Computed values

LC-ωPBE-D3(BJ)/SMD//B3LYP-D4 with no outer waters run on aqueous conversion of [Y(C2O4)(OH)(H2O)5] (dodecahedral, singlet, ligand bound by 2 carboxyl O) to [Y(C2O4)(OH)(H2O)4] (pentagonal bipyramidal, singlet, ligand bound by 2 carboxyl O), balanced by liquid water; ligand, in any protonation state: oxalate (remark: not checked against measurements) finished: standard Gibbs free energy change at 25 °C = -13.9 kJ/mol
PBEsol on rescaled r2SCAN geometries run on OsAl (Pm-3m), free-standing 2.33 nm thick (110) film, 11 atomic layers, 300 K, current along [001] (remark: not checked against measurements) finished: width-normalised Sharvin conductance GSh/W = 35.2 G₀/nm, G_ballistic/A = 1.17 ×10¹⁵ S/m², per-area ballistic conductance ratio (G/A)/(G/A)_bulk = 0.926, (σ/τ)/(σ/τ)_bulk at equal constant τ = 0.756
rev-vdW-DF2 run on clean rutile SnO₂(110), ordered monolayer of the thiol C10H5F17S (R-SH → RS* + H*, R = 1H,1H,2H,2H-perfluorodecyl, H* on a surface anion), Γ = 1.86 molecules nm⁻², 2/cell (remark: this kind of calculation missed its lab check; sensitive to the slab's thickness; such changes were mostly too negative) finished: coating-induced vacuum level shift without band bending = -0.51 eV
LAK with a full core hole on r2SCAN geometries run on amorphous In-Ga-Zn oxide (In:Ga:Zn = 1:3:6), O atom (neighbours Zn at 1.85 Å (which has 3 O), Ga at 1.96 Å (5 O), Zn at 1.98 Å (4 O), Zn at 2.10 Å (4 O); 3.27 Å from the defect) at an O vacancy (charge 0; the missing O was bonded to 4 Zn; nearest metals Zn at 1.6 Å, Zn at 1.8 Å, Zn at 1.9 Å, Zn at 2.6 Å and Ga at 3.5 Å), 1 eV broadening, energy scale calibrated to ZnO's measured peak (remark: not checked against measurements; a learned potential made the glass) finished: X-ray absorption cross-section σ at O K-edge peak 1 of 3 = 0.77 Mb, σ_peak (O K-edge, 2nd of 3 peaks) = 0.86 Mb, O K-edge XANES peak cross-section (peak 3 of 3) = 0.57 Mb
r2SCAN meta-GGA run on O interstitial in amorphous In-Ga-Zn-O (In:Ga:Zn = 1:2:1), at a site where it rests at charge 0 as a peroxide ion, with O bonded to In at 2.11 Å, In at 2.21 Å, and O bonded to Zn at 2.03 Å, Zn at 2.21 Å, In at 2.25 Å, Fermi level at the conduction band minimum, against ½O2 (remark: a learned potential made the glass; not checked against measurements, and a related check on crystals missed; a single hole may be bound too weakly; one site in one model) finished: E_form, charge state -1 = 0.17 eV
PBEsol on rescaled r2SCAN geometries run on Pt2Si (I4/mmm), free-standing 1.22 nm thick (112) film, 6 atomic layers finished: Fermi-level DOS per atom = 0.285 states/(eV atom)
r2SCAN meta-GGA run on non-crystalline In–Ga–Zn oxide with [In]:[Ga]:[Zn] = 2:1:3, O atom (bonded to 2 In and 2 Zn; 2.88 Å from the defect) at interstitial H (charge +1; as a hydroxyl; nearest metals In at 2.7 Å, In at 2.8 Å, Zn at 2.8 Å, Zn at 2.8 Å and Ga at 3.1 Å) (remark: not checked against measurements; a learned potential made the glass; includes a lasting rearrangement of the glass; without the cell's charged background, about 0.2 eV higher per unit of positive charge; with the core hole its sign may differ) finished: O 1s BE shift (initial state only) vs. mean O BE of the defect-free film = 0.08 eV, O 1s binding energy shift in the initial-state approximation, relative to the same atom without the defect = 0.08 eV
r2SCAN ΔSCF run on a-InZnO (In:Zn = 2:1), pristine, quenched model 7 (remark: such values missed their lab check; a learned potential made the glass) finished: change in the site-averaged binding-energy spacing ΔEB(O 1s − In 3d) on going from crystalline In₂O₃ to the sample = -0.12 eV, change in the site-averaged binding-energy spacing ΔEB(O 1s − Zn 2p) on going from crystalline ZnO to the sample = -0.51 eV